- TiWCr2C2 (space group P4mm): DFT (r2SCAN) DOS near E_F (about ±0.2 eV) 0.573 states/eV per atom
- CdGa₂As₂ (space group Cmmm), at 4 gigapascals: r2SCAN+D3(BJ) (remark: doubtful) DOS near E_F (about ±0.2 eV) 0.357 states/eV per atom
- TiPbCSn (space group P3m1): RPBE DOS near E_F (about ±0.2 eV) 0.718 states/eV per atom, spin polarization ratio near the Fermi energy 12.74 %, largest on-site spin moment 1.118 μ_B
- Pd₂Ge (space group P6₃/mmc), at 12 gigapascals: DFT (PBEsol) DOS near E_F (about ±0.2 eV) 0.483 states/eV per atom
- SrAl₂Si₂ (space group P3̄m1), at 6 gigapascals: PBE+D3 DOS near E_F (about ±0.2 eV) 0.131 states/eV per atom
- CoPtNi₂Si₄ (space group Pm), uniaxial strain ∥ [001]: -1%: optB88-vdW DOS near E_F (about ±0.2 eV) 0.279 states/eV per atom
- NbVGa6 (space group C2/m), +6.75% shear strain between [100] and [010]: revPBE DOS near E_F (about ±0.2 eV) 0.202 states/eV per atom
- CoIrSi₄ (space group P4/mmm): LAK DOS near E_F (about ±0.2 eV) 0.292 states/eV per atom
- inverse Heusler Fe₂NiSi, at 15 gigapascals: MS2 DOS near E_F (about ±0.2 eV) 0.558 states/eV per atom, avg. Fermi velocity v_F 4.213 10⁵ m/s, spin polarization ratio near the Fermi energy -28.45 %, largest on-site spin moment 2.559 μ_B
- TiAs (space group P6₃/mmc), (0001) biaxial strain, ε = +2%: DFT (PBE) DOS near E_F (about ±0.2 eV) 0.511 states/eV per atom, strain energy per atom 7.172 meV/atom, average in-plane stress (tensile positive) 3.379 GPa
- CaWO₃ (space group Pm3̄m), at 6 gigapascals: AM05 DOS near E_F (about ±0.2 eV) 0.312 states/eV per atom
- Ba3Al2Si2 (space group Immm), +1% biaxial strain in the (001) plane, other dimensions held: DFT (r2SCAN) DOS near E_F (about ±0.2 eV) 0.383 states/eV per atom, strain energy per atom 1.605 meV/atom, average in-plane stress (tensile positive) 0.912 GPa
- MnAu₂ (space group I4/mmm), cell parameters taken from BeAu₂: DFT (LDA) DOS near E_F (about ±0.2 eV) 0.606 states/eV per atom, avg. Fermi velocity v_F 5.212 10⁵ m/s, spin polarization ratio near the Fermi energy -46.21 %, largest on-site spin moment 3.215 μ_B; vs expt.: unstrained MnAu2 (tetragonal, I4/mmm): ordered moment 3.04 μB (for Mn, 290 K)
- PtZnGe₂ (space group P3̄m1), cell parameters taken from PtZnSn₂: DFT (PBE) DOS near E_F (about ±0.2 eV) 0.484 states/eV per atom, avg. Fermi velocity v_F 6.353 10⁵ m/s
- TiTaVSi₆ (space group P2), uniaxial strain ∥ [010]: +3%: DFT (PBE) DOS near E_F (about ±0.2 eV) 0.324 states/eV per atom
- CuInO2 (space group P3m1), +2% uniaxial strain along [0001]: PBE+D3(BJ) DOS near E_F (about ±0.2 eV) 0.451 states/eV per atom, avg. Fermi velocity v_F 1.817 10⁵ m/s, strain energy per atom 1.274 meV/atom, uniaxial normal stress (compression negative) 1.371 GPa
- L10 NiFe (space group P4/mmm): WC+SOC DOS near E_F (about ±0.2 eV) 0.646 states/eV per atom, avg. Fermi velocity v_F 4.334 10⁵ m/s, largest on-site spin moment 2.522 μ_B; vs expt.: Fe0.5Ni0.5 (alloy, Fm-3m): ordered moment 2.54 μB (single crystal, for Fe, 300 K, disordered, neutron scattering)
- Fe₂Co₂N (space group P4/mmm), at 5 gigapascals: vdW-DF-C09 DOS near E_F (about ±0.2 eV) 0.942 states/eV per atom, spin polarization ratio near the Fermi energy -31.53 %, largest on-site spin moment 2.256 μ_B
- WRe (space group Cmmm), (100) biaxial strain, ε = -1%: DFT (PBEsol) DOS near E_F (about ±0.2 eV) 0.816 states/eV per atom, avg. Fermi velocity v_F 7.122 10⁵ m/s, strain energy per atom 4.541 meV/atom, average in-plane stress (tensile positive) -4.881 GPa
- MgIrP₂ (space group R3m): DFT (LDA) DOS near E_F (about ±0.2 eV) 0.494 states/eV per atom, avg. Fermi velocity v_F 5.141 10⁵ m/s
- ordered Hf₀.₅Ti₀.₅Ge (space group Cmmm), uniaxially strained by +3% along [010], zero transverse strain: DFT (PBE) DOS near E_F (about ±0.2 eV) 0.517 states/eV per atom, strain energy per atom 5.266 meV/atom, uniaxial normal stress (compression negative) 3.445 GPa
- Ni2Cu5 (space group C2/m), -3% biaxial strain in the (001) plane: DFT (PBE) DOS near E_F (about ±0.2 eV) 0.593 states/eV per atom, strain energy per atom 16.34 meV/atom, average in-plane stress (tensile positive) -7.578 GPa
- NbCo₂Mo (space group P4mm): DFT (PBEsol) DOS near E_F (about ±0.2 eV) 1.109 states/eV per atom, avg. Fermi velocity v_F 2.931 10⁵ m/s, direction-averaged Drude plasma frequency 5.406 eV, in-plane Drude plasma frequency 5.806 eV, c-axis Drude plasma frequency 4.501 eV, mean ρ_0 × λ over crystal directions 6.590 10⁻¹⁶ Ω m²
- Li₂AgBi (space group F4̄3m): DFT (r2SCAN) DOS near E_F (about ±0.2 eV) 0.020 states/eV per atom